DFT results

Bi3Sb2Se2 [C2/m] by DFT-r2SCAN → mean bond length between the Se site and its 5 nearest neighbours 3.125 Å